r2SCAN+rVV10 gives CsFeCu3As2 (space group P-3m1) a formation enthalpy of -0.21 eV/atom.

r2SCAN predicts that LuCu5S4 (space group #12) has a formation enthalpy of -0.71 eV/atom.

r2SCAN gives YbCoC2 (space group #38) a formation enthalpy of -0.28 eV/atom.

r2SCAN+U+rVV10 predicts that MnRuBr6 (space group #5) has a formation enthalpy of -0.69 eV/atom.